Crystal  Symmetry  Theory  Result
K3SrIn3I8  No. 166  r2SCAN+rVV10  Sr quadrupolar coupling magnitude 0.094 MHz; frequency of the uppermost Sr NQR line 0.016 MHz; In-site V_zz -0.69 ×10²¹ V/m²; EFG asymmetry parameter η at the In site 0.95; In quadrupolar coupling magnitude 12.8 MHz; frequency of the uppermost In NQR line 1.97 MHz
SrPb2HgF8  No. 47  DFT-HSE06  calculated bandgap energy 4.0 eV
Ti4CoNi3  No. 51  DFT-r2SCAN  DOS at E_F 0.92 per eV per atom
BiBeF5  No. 15  r2SCAN shifted to the HSE06 gap with spin–orbit coupling  n_∞ 1.57; optical dielectric constant 2.47; refractive index n (λ = 589 nm) 1.60; optical birefringence (λ → ∞) 0.095; birefringence Δn at 589 nm 0.114; V-number 28